Computed values

Compound & Case & Functional & Remark & Result \\
\hline
initially bare AlN(10-10), after replacing 4.3 N per nm² by 3 Br each & 0.93 nm² cell & r2SCAN+rVV10 & a rebuilt layer, which a real surface needn't reach & average Bader charge before modification on lifted surface Al bonded to 4 added Br 2.50 e; mean Bader charge of lifted surface Al bonded to 4 Br from the added atoms, after modification 2.36 e \\
initially bare NiAl(110), after adsorbing 4.3 I per nm² & 0.92 nm² cell & r2SCAN+rVV10 & - & ⟨q_Bader⟩ before modification, surface Al sites taking up 1 added I 1.51 e; mean net atomic charge (Bader) after modification, surface Al with 1 added I neighbours 1.73 e; average initial length of the Al–Ni back bonds left unbroken by the modification, for surface Al atoms that bond to 1 added I 2.508 Å; average length of the unbroken Al–Ni back bonds after surface modification, for surface Al atoms with 1 added I attached 2.472 Å \\
HBr/β-Ga2O3(010) (reconstructed, initially bare, HBr coverage 5.1 nm⁻²) & 1.37 nm² slab cell & r2SCAN+rVV10 & a rebuilt layer, which a real surface needn't reach & ⟨q_Bader⟩ before modification, surface O sites taking up 1 added H -1.26 e; mean net atomic charge (Bader) after modification, surface O with 1 added H neighbours -1.28 e; average initial length of the O–Ga back bonds left unbroken by the modification, for surface O atoms that bond to 1 added H 1.881 Å; average length of the unbroken O–Ga back bonds after surface modification, for surface O atoms with 1 added H attached 1.891 Å \\
initially bare Si(100), with buckled dimers (p(2×2)), after adsorbing 5.1 Cl per nm² & 1.18 nm² cell & r2SCAN+rVV10 & - & ⟨q_Bader⟩ before modification, surface Si sites taking up 1 added Cl -0.01 e; mean net atomic charge (Bader) after modification, surface Si with 1 added Cl neighbours 0.73 e; pre-modification average Si–Si back-bond distance (bonds that remain unbroken) at surface Si sites that bind 1 added Cl 2.352 Å; d_bb(Si–Si), mean over intact back bonds, after modification, surface Si bonded to 1 added Cl 2.376 Å \\
O adsorbed on clean Cu(110), coverage 11.2 nm⁻² & 0.72 nm² slab cell & r2SCAN+rVV10 & a rebuilt layer, which a real surface needn't reach; r2SCAN+rVV10's magnetism here may be an artefact & ⟨q_Bader⟩ before modification, surface Cu sites taking up 1 added O -0.01 e; mean net atomic charge (Bader) after modification, surface Cu with 1 added O neighbours 0.24 e; pre-modification average Cu–Cu back-bond distance (bonds that remain unbroken) at surface Cu sites that bind 1 added O 2.521 Å; d_bb(Cu–Cu), mean over intact back bonds, after modification, surface Cu bonded to 1 added O 2.527 Å \\
HCl-adsorbed a-InGaZnO4 (7.7 HCl/nm², initially bare surface) & 1.16 nm² slab cell & r2SCAN+rVV10 & a rebuilt layer, which a real surface needn't reach; one patch of a glass that a learned potential made & ⟨q_Bader⟩ before modification, surface Zn sites taking up 1 added Cl 1.30 e; mean net atomic charge (Bader) after modification, surface Zn with 1 added Cl neighbours 1.33 e; average initial length of the Zn–O back bonds left unbroken by the modification, for surface Zn atoms that bond to 1 added Cl 1.912 Å; average length of the unbroken Zn–O back bonds after surface modification, for surface Zn atoms with 1 added Cl attached 1.955 Å \\
hydroxylated monoclinic HfO2(001) with 7.6×10¹⁴ bridging OH/cm², after adsorbing 0.9×10¹⁴ HCl/cm² & 1.05 nm² slab cell & r2SCAN+rVV10 & - & ⟨q_Bader⟩ before modification, surface O sites taking up 1 added H -1.28 e; mean net atomic charge (Bader) after modification, surface O with 1 added H neighbours -1.32 e; average initial length of the O–Hf back bonds left unbroken by the modification, for surface O atoms that bond to 1 added H 1.985 Å; average length of the unbroken O–Hf back bonds after surface modification, for surface O atoms with 1 added H attached 2.153 Å \\
HF/fluorinated α-Al2O3(0001), θ(HF) = 4.4 nm⁻², bridging F before adsorption 15.3 nm⁻² & 1.37 nm² slab cell & r2SCAN+rVV10 & a rebuilt layer, which a real surface needn't reach & average Bader charge before modification on lifted surface O bonded to 3 added H -1.73 e; mean Bader charge of lifted surface O bonded to 3 H from the added atoms, after modification -1.22 e \\
initially pristine TiN (100), with 8.4 N per nm² replaced by O & 0.71 nm² slab cell & r2SCAN+rVV10 & - & ⟨q_Bader⟩ before modification, surface Ti sites taking up 3 added O 1.84 e; mean net atomic charge (Bader) after modification, surface Ti with 3 added O neighbours 1.69 e; average initial length of the Ti–N back bonds left unbroken by the modification, for surface Ti atoms that bond to 3 added O 2.054 Å; average length of the unbroken Ti–N back bonds after surface modification, for surface Ti atoms with 3 added O attached 2.006 Å \\
2×1 dimer-reconstructed (100) face of Si0.5Ge0.5, with one Cl bonded to each dimer atom, once it has adsorbed 6.5 × 10¹⁴ O cm⁻² & 1.23 nm² slab cell & r2SCAN+rVV10 & a rebuilt layer, which a real surface needn't reach; one random arrangement of the alloy & ⟨q_Bader⟩ before modification, surface Si sites taking up 1 added O 0.48 e; mean net atomic charge (Bader) after modification, surface Si with 1 added O neighbours 1.37 e; average bond length d_avg of unbroken back bonds to Ge and Si (pre-modification, surface Si that bonds to 1 added O) 2.395 Å; mean back-bond length after the modification step for surface silicon bearing 1 added O (intact bonds to germanium and silicon only) 2.376 Å \\
Ir(111), with a quarter layer of O in fcc hollows (2×2), after adsorbing 11.8 Cl per nm² & 1.02 nm² slab cell & r2SCAN+rVV10 & a rebuilt layer, which a real surface needn't reach; r2SCAN+rVV10's magnetism here may be an artefact & ⟨q_Bader⟩ before modification, surface Ir sites taking up 1 added Cl 0.15 e; mean net atomic charge (Bader) after modification, surface Ir with 1 added Cl neighbours 0.27 e; mean length of the intact back bonds to Ir, O before the modification (surface Ir bonded to 1 Cl of the added atoms) 2.687 Å; mean length of the intact back bonds to Ir, O after the modification (surface Ir bonded to 1 Cl of the added atoms) 2.665 Å \\
initially bare bixbyite In2O3(111), after adsorbing 1.7 HCl per nm² & 1.78 nm² cell & r2SCAN+rVV10 & - & ⟨q_Bader⟩ before modification, surface O sites taking up 1 added H -1.24 e; mean net atomic charge (Bader) after modification, surface O with 1 added H neighbours -1.26 e; average initial length of the O–In back bonds left unbroken by the modification, for surface O atoms that bond to 1 added H 2.138 Å; average length of the unbroken O–In back bonds after surface modification, for surface O atoms with 1 added H attached 2.319 Å \\
initially clean monoclinic ZrO2(-111) with 5.3 HF per nm² adsorbed & 1.33 nm² slab cell & r2SCAN+rVV10 & a rebuilt layer, which a real surface needn't reach & ⟨q_Bader⟩ before modification, surface O sites taking up 2 added H -1.22 e; mean net atomic charge (Bader) after modification, surface O with 2 added H neighbours -1.22 e; average initial length of the O–Zr back bonds left unbroken by the modification, for surface O atoms that bond to 2 added H 1.979 Å; average length of the unbroken O–Zr back bonds after surface modification, for surface O atoms with 2 added H attached 2.283 Å \\
initially unpassivated RuAl(110) with fluorine adsorbed to an areal density of 16.0 atoms/nm² & 1.00 nm² slab cell & r2SCAN+rVV10 & a rebuilt layer, which a real surface needn't reach; r2SCAN+rVV10's magnetism here may be an artefact & average Bader charge before modification on lifted surface Al bonded to 4 added F 1.72 e; mean Bader charge of lifted surface Al bonded to 4 F from the added atoms, after modification 2.63 e \\
hydroxylated anatase TiO2(001) with a terminal OH coverage of 4.7 per nm², in which 1.6 OH per nm² have been replaced by F & 1.28 nm² slab cell & r2SCAN+rVV10 & a rebuilt layer, which a real surface needn't reach & ⟨q_Bader⟩ before modification, surface Ti sites taking up 1 added F 2.31 e; mean net atomic charge (Bader) after modification, surface Ti with 1 added F neighbours 2.35 e; average initial length of the Ti–O back bonds left unbroken by the modification, for surface Ti atoms that bond to 1 added F 1.954 Å; average length of the unbroken Ti–O back bonds after surface modification, for surface Ti atoms with 1 added F attached 1.935 Å \\
β-Si3N4(0001) precovered with 6.0 F/nm² and 6.0 NH/nm², with 2.7 N/nm² each then replaced by 3 F & 1.50 nm² slab cell & r2SCAN+rVV10 & a rebuilt layer, which a real surface needn't reach; this coverage is unstable against its neighbours, or a lower structure was missed & average Bader charge before modification on lifted surface Si bonded to 2 added F 3.27 e; mean Bader charge of lifted surface Si bonded to 2 F from the added atoms, after modification 3.35 e; average length of the intact Si–N back bonds before surface modification (lifted surface Si bonded to 2 added F) 1.715 Å; mean d(Si–N) of intact back bonds after modification (lifted surface Si bearing 2 added F) 1.703 Å \\